Calculated properties

α-cristobalite SiO2(101) with 4.9 single silanols per nm², O atom (in C9H17HfN2O3; bonded to C and O) of the adsorbed product of the step O-Hf(C5H5)(NMe2)2* + O3 → O-Hf(NMe2)2(C5H5O3)* (earlier: HfCp(NMe2)3 binds at O-H and loses NMe2 as HNMe2), coverage 0.61 per nm² by r²SCAN+rVV10 (remark: the product may have lower forms) → bond distance R(O–C) 1.44 Å, d(O–O) 1.45 Å, perpendicular height above the outermost heavy atom of the adsorbate-free substrate 2.3 Å
clean (110) surface of RuAl, O atom (in C4O4W; bonded to C; one of 2 alike) of reacted W(CO)6 (split into C4O4W (on Al and Ru) and 2 × CO (on Ru)), θ = 1.00 nm⁻² by r²SCAN+rVV10 (remark: other products may be lower) → bond distance R(O–C) 1.14 Å, perpendicular height above the outermost heavy atom of the adsorbate-free substrate 5.1 Å